Calculated properties

[PBEsol on rescaled r2SCAN geometries] RhSi (space group Pnma, #62), freestanding 0.46 nm thick membrane with (010) surface orientation, made, 3 atomic layers, 300 K, current along [001] (remark: not checked against measurements; functionals differ widely on its moments): ballistic conductance per width (Fermi level shifted by -0.2 eV) = 3.81 G₀/nm, ballistic conductance per width (Fermi level shifted by -0.1 eV) = 3.69 G₀/nm, ballistic conductance per width (Fermi level shifted by +0.1 eV) = 3.78 G₀/nm, ballistic conductance per width (Fermi level shifted by +0.2 eV) = 3.47 G₀/nm
[ωB97M-V/SMD//B3LYP-D4 with 12 explicit outer waters] ligand-exchange equilibrium [MoO2(C2H2O4)(C2O4)(OH)]⁻ + C2H2O4 ⇌ [MoO2(C2HO4)(C2H2O4)(C2O4)]⁻ + H2O in water, ligand, in any protonation state: oxalate (remark: not checked against measurements, and ωB97M-V/SMD's mean absolute error on binding constants is 2.5 log units): log10 of the equilibrium constant at 25 °C = -2.6, standard Gibbs energy of reaction at 25 °C = 15.0 kJ/mol
[HSE06 on r2SCAN geometries] amorphous In-Ga-Zn oxide (In:Ga:Zn = 1:3:6), Ga atom (bonded to 4 O at 1.83 to 1.88 Å), defect-free, quenched sample 5 (remark: such values missed their lab check; a learned potential made the glass): quadrupole coupling C_Q of ⁷¹Ga = -16.7 MHz
[RPBE on r2SCAN geometries] NbSi2 (space group P6222, #180), interstitial iron (Fe_i) diffusion (remark: not checked against measurements): migration barrier (along [001]) = 2.16 eV, migration barrier (in all three dimensions) = 2.31 eV, solution energy at the highest saddle (against bulk Fe) = 3.63 eV
[r2SCAN molecular dynamics] α-quartz SiO2(0001) with 9.7 geminal silanols per nm², after 9.7 exchanges per nm² of OH for F, one impact of a neutral 25 eV Ar atom, incident along the normal, on a line that passes 1.19 Å from F 1.3 Å above the top and 1.39 Å from Si at the top, slab at 0 K, depths below the host's highest atom, negative above it (remark: one trajectory, not a mean): kinetic energy of the slab (at 34.1 fs) = 6.15 eV, kinetic energy of the slab (at 42.3 fs) = 4.54 eV, kinetic energy of the slab (at 97.7 fs) = 9.25 eV, kinetic energy of the slab (at 161.6 fs) = 8.77 eV, kinetic energy of the slab (at 211.7 fs) = 7.11 eV, kinetic energy of the slab (at 241.1 fs) = 7.20 eV
[r2SCAN] Ga-Zn-O in the amorphous phase (Ga:Zn at. ratio 1:1), O atom (bonded to 2 Ga and 2 Zn; 3.34 Å from the defect) at an O vacancy (charge 0; the missing O was bonded to 2 Ga and 1 Zn; nearest metals Zn at 1.5 Å, Ga at 1.6 Å, Ga at 2.5 Å, Zn at 3.0 Å and Ga at 3.3 Å) (remark: not checked against measurements; a learned potential made the glass; with the core hole its sign may differ): initial-state O 1s binding-energy shift (relative to its element's mean in the defect-free film) = 0.43 eV, initial-state O 1s binding-energy shift (relative to the same atom without the defect) = -0.48 eV
[r2SCAN] Ga-Zn-O in the amorphous phase (Ga:Zn at. ratio 2:1), O atom (bonded to 2 Ga and 1 Zn; 3.19 Å from the defect) at an O vacancy (charge +2; the missing O was bonded to 3 Ga; nearest metals Ga at 1.9 Å, Ga at 1.9 Å, Ga at 2.1 Å, Ga at 3.2 Å and Zn at 3.5 Å) (remark: such values missed their lab check; a learned potential made the glass; includes a lasting rearrangement of the glass): quadrupole coupling C_Q of ¹⁷O = 4.31 MHz, field-gradient asymmetry η = 0.34
[r2SCAN on HSE06 geometries] monoclinic HfO2 (space group P21/c, #14), pair made of niobium at the hafnium position and the oxygen vacancy (Nb_Hf–V_O), charge -1, spin 1, on the O site with 4 Hf at a mean 2.20 Å, about C1 symmetry: net spin on all the Hf atoms = 0.15 electrons, net spin on all the Nb atoms = 1.43 electrons, net spin on all the O atoms = 0.42 electrons
[binary-encounter-Bethe (BEB) theory on G0W0 levels//ωB97X-D3(BJ)] gaseous AlH2(OSiH3), name: dihydrido(siloxo)aluminium (remark: this method missed its lab check): peak total electron-impact ionization cross section = 9.47 Å²
[r2SCAN molecular dynamics] AlAs (space group F-43m), recoiling As atom, bonded to 4 Al, 144-atom cell at 0 K, kicked about 3° off [111], 68° from pointing at a bonded neighbour, on a line that passes 2.1 Å from the Al atom 4.2 Å ahead, one trajectory after a recoil of 14.3 eV: time of the highest potential energy = 159.6 fs, distance of the struck atom from its site (at the highest potential energy) = 4.66 Å, closest Al-Al approach in the cell = 2.34 Å, closest Al-As approach in the cell = 2.18 Å, closest As-As approach in the cell = 2.16 Å
[r2SCAN with HSE06 band edges] ZrHfO4 (space group P21, #4), calcium at the hafnium position (Ca_Hf), an ordered alloy, in the growth that favours it most, with chemical potentials relative to the elements of -5.74 eV for Ca and -9.21 eV for Hf (remark: not checked against measurements): formation energy with Fermi level at valence band top (charge 0) = 3.48 eV, formation energy with Fermi level at valence band top (charge -2) = 5.44 eV, formation energy with Fermi level in mid gap = -0.27 eV
[transition-state theory on r2SCAN+rVV10] clean Ge(001)-(2×1) apart from the reaction site, reaction SiH2Cl* → SiHCl* + H* (decomposition of an adsorbed fragment; the group's H moves to a surface Ge atom that is bonded to its site, and its Si atom bonds to a surface Ge atom that is bonded to its site) at neighbouring atoms of two dimers in one row (Ge-SiH2Cl and Ge-Cl), 2.56 nm² cell (remark: this method missed its lab check on barriers; a state with two lone dangling bonds may have a lower, spin-polarized form; the reference surface relaxed to a lower form): log10 of the rate constant of crossing the barrier in s⁻¹ (300 °C) = 6.7, log10 of the rate constant of crossing the barrier in s⁻¹ (400 °C) = 7.6, log10 of the rate constant of crossing the barrier in s⁻¹ (500 °C) = 8.3
[r2SCAN] amorphous 1:1:2 indium-gallium-zinc oxide, O atom (bonded to 1 In, 1 Ga and 1 Zn; 3.72 Å from the defect) at an O vacancy (charge 0; the missing O was bonded to 2 In and 1 Ga; nearest metals Ga at 1.5 Å, In at 1.7 Å, In at 2.2 Å, Ga at 3.3 Å and Ga at 3.5 Å) (remark: not checked against measurements; a learned potential made the glass; with the core hole its sign may differ): initial-state O 1s binding-energy shift (relative to its element's mean in the defect-free film) = -0.30 eV, initial-state O 1s binding-energy shift (relative to the same atom without the defect) = -0.41 eV
[RPBE] In at the (11-24)[1-100] symmetric tilt grain boundary in hcp Ru, one solute atom per 0.65 nm² (remark: only its sign in r2SCAN was checked against measurements): Rice-Wang change in the work of separation per solute atom (negative if embrittling) (solute at its most stable site on either fracture surface) = -1.77 eV
[r2SCAN+rVV10//rev-vdW-DF2] the reaction MoN(PF3)2* → MoN(PF3)* + PF3* on Mo/N-terminated β-Mo2N(001) (remark: the same calculation in rev-vdW-DF2 missed its lab check; the barrier may be too low, as DFT didn't follow the whole path; an earlier saddle may be higher): activation barrier from the adsorbed reactant = 1.00 eV
[RPBE on rescaled r2SCAN geometries] Al3Zr (space group I4/mmm), free-standing 1.27 nm thick (110) film, D023 structure, 9 atomic layers, both faces Al-terminated, 300 K, current along [1-10] (remark: not checked against measurements): ballistic conductance per width (Fermi level shifted by -0.2 eV) = 4.91 G₀/nm, ballistic conductance per width (Fermi level shifted by -0.1 eV) = 4.44 G₀/nm, ballistic conductance per width (Fermi level shifted by +0.1 eV) = 4.53 G₀/nm, ballistic conductance per width (Fermi level shifted by +0.2 eV) = 4.91 G₀/nm
[r2SCAN+rVV10] adsorbate-free CoSi2(111) cut to expose an intact Si-Co-Si sandwich layer, surface Co atom (bonded to 7 Si, and to N of the adsorbate; 0.4 Å below the adsorbate-free surface's top heavy atom) beside intact adsorbed benzotriazole, coverage 0.91 per nm²: shortest bond length Co-Si = 2.31 Å, longest bond length Co-Si = 2.46 Å, bond length Co-N (to the adsorbate) = 1.87 Å
[LAK ΔSCF on r2SCAN geometries] Ga-Zn-O in the amorphous phase (Ga:Zn at. ratio 5:1), O atom (neighbours Ga at 1.87 Å (which has 4 O), Ga at 1.88 Å (5 O), Ga at 1.89 Å (4 O); 2.45 Å from the defect) at an O vacancy (charge 0; the missing O was bonded to 2 Ga and 1 Zn; nearest metals Ga at 1.3 Å, Zn at 1.8 Å, Ga at 2.4 Å, Ga at 2.9 Å and Zn at 3.5 Å) (remark: not checked against measurements; a learned potential made the glass): core-level O 1s binding-energy shift (relative to its element's mean in the defect-free film) = 0.33 eV
[ωB97M-V/SMD//B3LYP-D4] the aqueous cleavage of the Ge-Si bond of GeH2(SiH3)-SiH3 (a cluster model of SiGe) by OH⁻, 6 further explicit waters, etchant at 1 mol/L, direct path with no adduct (remark: this method missed its lab check; no saddle was found, so a constrained structure stands in for it): Gibbs energy of the first transition state relative to the separated reactants (Ge-O forms and Ge-Si breaks, 25 °C) = 114.2 kJ/mol
[harmonic transition-state theory on rev-vdW-DF2] CO_ads → C_ads + O_ads on Mo(110) (I precoverage = 6.2 nm⁻²), 1.12 nm² cell (remark: this method missed its lab check on clean surfaces' barriers; the barrier may be too high, as the path starts above the reactants' lowest state): log10 of the forward rate constant in s⁻¹ (200 °C) = -0.3, log10 of the forward rate constant in s⁻¹ (300 °C) = 1.8, log10 of the forward rate constant in s⁻¹ (400 °C) = 3.3, log10 of the backward rate constant in s⁻¹ (300 °C, per site at unit coverages) = -9.0
[PBEsol on HSE06 geometries] sinoite (Si2N2O), pair made of antisite nitrogen on the oxygen sublattice and antisite nitrogen on the oxygen sublattice (N_O–N_O), charge -1, spin 1/2, about Cs symmetry, nucleus: N with 3 Si at 1.72 to 1.73 Å, 2.65 Å from the atom with the most spin, mean of 2 alike (remark: this charge is never the stable one): isotropic ¹⁴N hyperfine coupling a = 6.99 MHz, axial ¹⁴N hyperfine coupling b (A∥ = a + 2b) = 3.31 MHz, quadrupole coupling eQVzz/h of ¹⁴N = -1.67 MHz, net spin on the atom (in its Voronoi cell) = 0.063 electrons
[rev-vdW-DF2] bare rutile TiO2(110), ordered monolayer of the phosphonic acid C18H39O3P (R-PO(OH)2 → RPO3H* + H*, R = octadecyl, H* on a surface anion), 2.61 molecules per nm², 1 per cell (remark: this kind of calculation missed its lab check; sensitive to the slab's thickness): monolayer thickness (from the uncoated surface's top atom to the molecules', not counting H) = 12.8 Å
[r2SCAN] amorphous Ga-Zn oxide (Ga:Zn = 1:5), Zn atom (bonded to 4 O at 1.91 to 2.01 Å), defect-free, quenched sample 6 (remark: such values missed their lab check; a learned potential made the glass): quadrupole coupling C_Q of ⁶⁷Zn = 10.8 MHz, field-gradient asymmetry η = 0.50
[r2SCAN on r2SCAN+rVV10 geometries] free-standing Hf0.5Zr0.5O2 slab (parent phase: polar orthorhombic Pca21, orientation: (001), cation layers: 6), polar axis c, Hf and Zr in alternate planes, 1×2 cell, with 2 × (OH⁻ added on the positive face and H⁺ added on the negative face), doped with 1 Ca for Hf and 1 O vacancy per 53 Å² cell, dopants in the outermost cation layer at the polarization's positive face (remark: not checked against measurements; includes a lasting rearrangement of the host; sensitive to the arrangement of H): change on doping in the vacuum-level step (polarization's positive face minus polarization's negative face) = 0.84 eV